Computed values

an isolated pair of neutral Pd and Sb atoms, lowest electronic state found, positive if the Sb end is positive | scalar-relativistic r²SCAN | dipole moment (1.4 Å apart): 0.32 D | dipole moment (1.5 Å apart): -0.16 D | dipole moment (1.6 Å apart): -0.53 D | dipole moment (1.8 Å apart): -0.49 D | dipole moment (2 Å apart): -0.61 D | dipole moment (2.2 Å apart): -1.64 D
H₂O₂ + SiH(OH)(SiH₃)₂ → H₂O + SiH(OH)(SiH₃)(OSiH₃) (in water), 1 mol dm⁻³ in pure water, undissociated forms, no explicit solvent | ωB97M-V/SMD//B3LYP-D4 (remark: checked against only a few measurements) | Gibbs energy of reaction at 25 °C: -527.4 kJ/mol | electronic energy of reaction: -545.0 kJ/mol
gaseous AsHBr2, name: dibromoarsine | ωB97M-V//ωB97X-D3(BJ) | change in the cation's energy on relaxing from the neutral's geometry: -0.32 eV | change in the anion's energy on relaxing from the neutral's geometry: -1.51 eV
reaction Ni(EtCp)* → Ni* + (EtCp)* on Si-terminated NiSi2(111) | rev-vdW-DF2 (remark: this method puts whole depositions too far uphill) | reaction energy (each species adsorbed separately): 0.32 eV
germanium, copper substitutional, net spin moment: 1 μB for charge 0, 2 μB for charge -1 | HSE06 (remark: the spin is unsure) | mass-weighted displacement ΔQ between the charge states (0/-1): 2.65 amu^½ Å | largest displacement of an atom between the charge states (0/-1): 0.10 Å
tetragonal tungsten disilicide [No. 139], C11b, tension ∥ [101], all other σ_ij = 0 | RPBE | true tensile stress (at 1% tensile strain): 4.61 GPa | true tensile stress (at 2.5% tensile strain): 10.9 GPa | true tensile stress (at 5% tensile strain): 19.3 GPa | true tensile stress (at 7.5% tensile strain): 25.8 GPa | true tensile stress (at 10% tensile strain): 30.6 GPa
short-circuited TaC(111)/Hf₀.₅Zr₀.₅O₂(001)/TaC(111) capacitor with a polar Pca2_1 film and C-terminated electrodes, 8 cation planes thick, ordered alloy, rock-salt TaC strained to fit the film, single domain, polarization counted from cubic fluorite | TASK on r²SCAN+rVV10 geometries (remark: not checked against measurements; an electrode reconstructed; an interface reacted) | out-of-plane electric field in the film (negative if it opposes the polarization): 1.2 MV/cm
InGaZnO₄ with an amorphous structure, O atom (bonded to 2 In and 1 Zn; 1.61 Å from the defect) at interstitial H (charge -1; as a hydroxyl; nearest metals Ga at 2.6 Å, Zn at 2.6 Å, Zn at 2.8 Å, In at 2.9 Å and In at 3.1 Å) | LAK on r²SCAN geometries (remark: such values missed their lab check; a learned potential made the glass; metals trap two of the electrons, and in HSE06 such forms are almost never as stable as charge +1) | quadrupole coupling C_Q of ¹⁷O: 2.84 MHz
I_Al in Al₃Ti(110) (Al termination, depth 4.0 Å) | rev-vdW-DF2 (remark: this method missed its lab check on pure metals) | substitution energy (I taken from gaseous HI minus ½ H2, Al returned to solid Al): 2.04 eV
diamond cubic Si [Fd-3m], Te on Si's site, net spin 0 μB at charge +2 and 1 μB at charge +1 | DD-r²SCAN (remark: such values missed their lab check) | vertical emission energy if radiative (electron capture at charge +2): 0.45 eV | vertical photoionization energy (electron release from charge +1): 0.51 eV | vertical emission energy if radiative (hole capture at charge +1): 0.64 eV | vertical photoionization energy (hole release from charge +2): 0.70 eV
amorphous In-Ga-Zn-O (In:Ga:Zn = 1:1:2), Zn atom (neighbours O at 1.98, 1.99, 2.03, 2.05 and 2.29 Å; nearest metal Ga at 2.81 Å), melt-quench model no. 1, without defects | r²SCAN ΔSCF (remark: not checked against measurements; a learned potential made the glass) | core-level Zn 2p binding-energy shift (relative to its element's mean in the defect-free film): -0.06 eV
gas-phase abstraction MoO2(acac)2 + H → MoO2(CH3C(O)CHC(CH2)O)(acac) + H2, acac: acetylacetonate | PBE0-D3(BJ)//ωB97X-D3(BJ) (remark: the same calculation in ωB97M-V missed its lab check on activation energies) | activation enthalpy at 298 K (from separated reactants, doublet path): 13.9 kJ/mol
AlEt3 adsorbed on β-Si3N4(0001) with 6.0 NH2 and 6.0 NH per nm², undissociated, 0.67 molecules/nm² | RPBE-D3//r²SCAN+rVV10 (remark: not checked against measurements; counts from the monomer, though the vapour can be largely dimers) | adsorption energy (negative if bound): -1.51 eV
a regular As-As bond near the interface of Al2O3 on As-terminated In0.5Ga0.5As(001), 1.2 Å into the In0.5Ga0.5As from interface 1, the upper As-terminated (001) face of In0.5Ga0.5As against Al2O3, total charge 0, reaction: among the atoms of As-As + HF, a step that breaks As-As, Al-O and F-H and forms As-As, As-H, Al-F and Al-F | HSE06 (remark: one path at one site in one model; a more direct path may be much lower; an end point may not be fully relaxed; not checked against measurements) | energy of the transition state relative to the neutral site alone and HF in the gas: 0.26 eV
tetragonal ZrO₂:Al,Ta (P42/nmc, 6.25% Al and 6.25% Ta relative to all cations), film constrained in plane to the (001) net of the polar phase, biaxially strained by +2%, own lowest-energy orientation, alloy modeled by one Zr₂₈Al₂Ta₂O₆₄ SQS | r²SCAN+rVV10 (remark: the tetragonal cell is distorted, and is tetragonal only on average) | volume per cation site: 34.60 Å³ | mean in-plane stress (positive if tensile): 5.0 GPa
gaseous TiCl3(NEt2), name: trichloro(diethylamido)titanium | binary-encounter-Bethe (BEB) theory on Hartree-Fock orbitals with an ωB97M-V threshold (remark: not checked against measurements; Hartree-Fock's electronic state may differ from DFT's) | total electron-impact ionization cross section at 70 eV: 23.8 Å² | total electron-impact ionization cross section at 100 eV: 23.3 Å² | total electron-impact ionization cross section at 200 eV: 18.6 Å² | total electron-impact ionization cross section at 500 eV: 10.9 Å² | total electron-impact ionization cross section at 1000 eV: 6.62 Å²
wurtzite AlN co-doped with Mg (12.5% of cation sites) and Zr (12.5% of cation sites), unstressed single-domain crystal, disorder represented by a single Al₃₆Mg₆Zr₆N₄₈ quasirandom cell | HSE06 (remark: the same calculation in r2SCAN+rVV10 missed its lab check) | piezoelectric constant d33: 15.6 pm/V | piezoelectric constant d31: -5.5 pm/V | piezoelectric constant d15: -2.6 pm/V | piezoelectric constant d33,f of a clamped film (along c): 10.15 pm/V
clean C54-TiSi₂(001) surface, 3-hexyne adsorbed, 1.57 nm² slab cell, gas phase at 10 Pa | transition-state theory on r²SCAN+rVV10 (remark: not checked against measurements; the adsorbed molecule has a nearly broken bond; the slab has a lower form) | log10 of the equilibrium fractional coverage by the intact molecule, ignoring reactions (250 °C): 0.0
gas-phase DEA channel SnCl₃(OH) + e⁻ → SnCl₃⁻ + OH | B2GP-PLYP-D3(BJ)//ωB97X-D3(BJ) (remark: not checked against measurements) | thermochemical threshold energy at 0 K: -0.56 eV
polar o-phase of ZrO₂ (Pca2₁), (011) film, equibiaxial strain +3%, single domain, long axis labelled 1, polarization axis labelled 3 with its sense taken from the fluorite parent | r2SCAN (remark: not checked against measurements) | elastic constant C44: 78 GPa | elastic constant C55: 39 GPa | elastic constant C66: 90 GPa
clean (0001) surface of ruthenium, Al atom (bonded to 3 C, and to 3 Ru of the surface) of intact adsorbed AlMe3, areal coverage of 0.99 per square nanometer | PBEsol ΔSCF on r²SCAN+rVV10 geometries (remark: its lab check passed, but had no case like this; its calibration, in a metal, may not carry over; at best metastable, as a reacted form is lower) | core-level Al 2p3/2 binding energy (from the Fermi level, calibrated to one measured line): 72.55 eV
the gas-phase reaction BCl2(StBu) → BCl2 + StBu | ωB97M-V//PBE0-D3(BJ) (remark: not checked against measurements) | bond dissociation enthalpy at 298 K: 433.7 kJ/mol | Gibbs energy of reaction at 298 K and 1 bar: 378 kJ/mol | Gibbs energy of reaction at 500 K and 1 bar: 339 kJ/mol | Gibbs energy of reaction at 700 K and 1 bar: 301 kJ/mol
bare Pt(111) slab, one impact of a neutral 6.8 eV Xe atom, incidence angle 45° from the surface normal, impact parameters 1.40 and 1.12 Å to two top-layer Pt atoms, slab at 0 K | r²SCAN molecular dynamics (remark: one trajectory, not a mean) | greatest depth of the Xe (below the host's highest atom, negative above it): -1.76 Å | closest approach of the projectile to any Pt atom: 2.28 Å | greatest recoil energy of any of the slab's Pt atoms: 0.90 eV
amorphous In-Zn mixed oxide with a molar In-to-Zn ratio of 5:1, In atom (neighbours O at 2.12, 2.13, 2.13, 2.15 and 2.18 Å; nearest metal Zn at 2.98 Å; 4.74 Å from the defect) at an O vacancy (charge +1; the missing O was bonded to 1 In and 2 Zn; nearest metals In at 1.7 Å, Zn at 2.1 Å, Zn at 2.7 Å, In at 3.6 Å and In at 3.6 Å) | r2SCAN (remark: a learned potential made the glass; this form is never the stable one in HSE06) | net s spin on the atom (in its PAW sphere): 0.002 electrons | net p spin on the atom (in its PAW sphere): 0.002 electrons | net d spin on the atom (in its PAW sphere): 0.001 electrons
gas-phase reaction SiClBr₂I⁻ → SiClBrI + Br⁻ | ωB97M-V//ωB97X-D3(BJ) (remark: not checked against measurements) | dissociation energy at 0 K: 1.89 eV
gaseous GaBr3(PMe3) | PBE0-D3(BJ) | dipole moment: 8.07 D | HOMO energy: -7.65 eV | computed HOMO-LUMO gap: 6.73 eV | zero-point energy: 308.1 kJ/mol | standard entropy at 298 K: 509 J/(mol K) | harmonic wavenumber of the strongest infrared band: 983 cm-1
bcc Mo Σ11[1-10](332) symmetric tilt GB | PBEsol (remark: not checked against measurements) | work of separation: 4.91 J/m²
magnesium oxide, pair made of boron replacing magnesium and boron replacing magnesium, charge 0, C2 symmetry, local vibrational mode: the 2nd highest of 6, shared by the defect's B and B | r2SCAN (remark: its lab check passed, but had no case like this; the structure may be metastable in r2SCAN) | harmonic wavenumber: 899 cm-1 | harmonic wavenumber (¹⁰B in place of ¹¹B at both of the defect's B): 930 cm-1
clean (111) surface of copper, surface Cu atom (bonded to 9 Cu, and to Si of the adsorbate; level with the adsorbate-free surface's top heavy atom; one of 2 alike) beside intact adsorbed SiH3, areal coverage of 1.14 per square nanometer | r²SCAN on r²SCAN+rVV10 geometries | Bader charge of Cu (ground state): -0.04 e | Bader charge of Cu (with the core hole, counting its charge): 0.47 e | range of the initial-state Cu 2p3/2 shifts over the like atoms (highest less lowest): 0.05 eV
amorphous SiBCN with 8 at.% H (Si₂₈B₂₄N₅₄C₈H₁₀ model), reaction B-C + H2 → B-H + H-C of one molecule with one B-C bond, at one 1.72 Å bond picked for a low transition state, with the attacked B bonded to 1 N and 2 C, and the leaving C to 4 B at angles of 87°, 109° and 119° to the bond, at the transition state | r²SCAN+rVV10 (remark: the glass is a bond-switching model; other bonds change too) | Bader charge of the attacked B: 1.94 e | Bader charge of the leaving C: -2.24 e | Bader charge of the molecule's attacking H: -0.36 e | Bader charge of the transferred H: 0.09 e
amorphous Ga-Zn oxide (Ga:Zn = 2:1), Ga atom (neighbours O at 1.82, 1.85, 1.85 and 1.87 Å; nearest metal Ga at 3.03 Å; 2.55 Å from the defect) at interstitial H (charge 0; as H on metal; nearest metals Zn at 1.7 Å, Ga at 1.9 Å, Ga at 2.6 Å, Zn at 2.8 Å and Ga at 3.4 Å) | r2SCAN (remark: a learned potential made the glass; the structure isn't a minimum in HSE06; this method's Ga and In couplings were 30 to 70% too small in two measured radicals; the isotropic part lacks core polarization; this form is never the stable one in HSE06) | isotropic ⁶⁹Ga hyperfine coupling: -28.4 MHz | principal ⁶⁹Ga hyperfine value (smallest in size): -27.7 MHz | principal ⁶⁹Ga hyperfine value (middle in size): -28.5 MHz | principal ⁶⁹Ga hyperfine value (largest in size): -28.9 MHz
the gas-phase reaction CH2 → CH + H | ωB97M(2)//PBE0-D3(BJ) | bond dissociation enthalpy at 298 K: 427.5 kJ/mol